PBEsol gives ZrMnZn3Hg (R3m) (+1.6% uniaxial strain along [0001]) a mean transverse strain of -0.378 %.
r²SCAN predicts that TiSi₃NbC₅ (P3m1, No. 156) ([0001] axis strained uniaxially by +0.5%) has a mean transverse strain of -0.111 %.
r²SCAN gives Y₆Ru₄ZnCd (P4/mmm, No. 123) ([001] axis strained uniaxially by -0.75%) a mean transverse strain of 0.199 %.
HSE06 predicts that Pb5SnS3Te3 (P3m1) (-2.4% uniaxial strain along [0001]) has a mean transverse strain of 0.809 %.
PBEsol predicts that MnPd (P4/mmm, No. 123) ([001] axis strained uniaxially by +0.75%) has a mean transverse strain of -0.318 %.
PBEsol gives MnFe₄Al₃ (P4/mmm, No. 123) ([001] axis strained uniaxially by +2%) a mean transverse strain of -0.635 %.
r²SCAN predicts that In₄AlP₄Sb (R3m, No. 160) ([0001] axis strained uniaxially by +1%) has a mean transverse strain of -0.208 %.
r²SCAN gives Au₃Mg (I4/mmm, No. 139) ([001] axis strained uniaxially by +2%) a mean transverse strain of -0.866 %.
r²SCAN predicts that CaRh₃Ge₂ (P6/mmm, No. 191) ([0001] axis strained uniaxially by -3%) has a mean transverse strain of 1.201 %.
HSE06 gives stannite Cu₂ZnGeS₄ (I4̄2m, No. 121) ([001] axis strained uniaxially by +2%) a mean transverse strain of -0.948 %.
HSE06 predicts that CsBe₄As₃ (P4/mmm, No. 123) ([001] axis strained uniaxially by +3%) has a mean transverse strain of -0.390 %.
HSE06 predicts that HgTe (P3221) (-3.6% uniaxial strain along [0001]) has a mean transverse strain of 1.229 %.
r²SCAN predicts that Ti₂Fe₃Al (P4/mmm, No. 123) ([001] axis strained uniaxially by +1%) has a mean transverse strain of -0.219 %.
r²SCAN predicts that SnSi₅C₆ (R3, No. 146) ([0001] axis strained uniaxially by -1%) has a mean transverse strain of 0.099 %.
r²SCAN gives YPt₂B₂C (I4/mmm, No. 139) ([001] axis strained uniaxially by +1%) a mean transverse strain of -0.250 %.
PBEsol gives TaFe₆Ga (P4/mmm, No. 123) ([001] axis strained uniaxially by -1.5%) a mean transverse strain of 0.595 %.
r²SCAN+rVV10 predicts that H₂Ca₂O₃ (P3̄m1, No. 164) ([112̄0] axis strained uniaxially by -1.6%) has a mean transverse strain of 0.341 %.
r²SCAN+rVV10 predicts that TiSn₃S₇Te (P3m1, No. 156) ([112̄0] axis strained uniaxially by -1.2%) has a mean transverse strain of 0.323 %.
r²SCAN predicts that 9R-BaRuO₃ (R3̄m, No. 166) ([11̄00] axis strained uniaxially by -0.75%) has a mean transverse strain of 0.211 %.
PBEsol gives Zn₂SiO₄-II ([001] axis strained uniaxially by -3%) a mean transverse strain of 1.192 %.
r²SCAN predicts that TaW₄MoAs₆ (P3m1, No. 156) ([0001] axis strained uniaxially by -0.8%) has a mean transverse strain of 0.491 %.
PBEsol predicts that stannite Cu2MnSnS4 (I-42m) (-0.5% uniaxial strain along [001]) has a mean transverse strain of 0.195 %.
r²SCAN gives Pd₃Au₂Ga₂ (C2/m, No. 12) ([001] axis strained uniaxially by -1%) (remark: doubtful: the cells may differ in a second way, such as a distortion that only some of them made, so their differences needn't come from the stated change) a mean transverse strain of 1.067 %.
HSE06+D3 gives ScBi₃Sb₂Te₉ (P3m1, No. 156) ([112̄0] axis strained uniaxially by +1%) a mean transverse strain of -0.305 %.
HSE06+D3 predicts that rhombohedral InSe ([11̄00] axis strained uniaxially by -2%) has a mean transverse strain of 0.514 %.
HSE06 gives K₅PdAgO₂ (P4/mmm, No. 123) ([001] axis strained uniaxially by -1%) a mean transverse strain of 0.175 %.
r²SCAN gives Hf₂RuAl₃ (P6₃/mmc, No. 194) ([112̄0] axis strained uniaxially by +1.2%) a mean transverse strain of -0.304 %.
r²SCAN gives In5AlN4P2 (P3m1) (-2% uniaxial strain along [11-20]) a mean transverse strain of 0.671 %.
PBEsol predicts that KMnF₃ (I4/mcm, No. 140) ([001] axis strained uniaxially by -1.5%) (remark: not the ground state) has a mean transverse strain of 0.548 %.
HSE06 gives KNiO₆I (P312, No. 149) ([0001] axis strained uniaxially by +1.2%) a mean transverse strain of -0.092 %.
r²SCAN gives Co5Ga4Al (P4/mmm) (-1.5% uniaxial strain along [110]) a mean transverse strain of 0.449 %.
PBEsol gives InMn₂Rh₃ (P4/mmm, No. 123) ([001] axis strained uniaxially by -1.6%) a mean transverse strain of 0.590 %.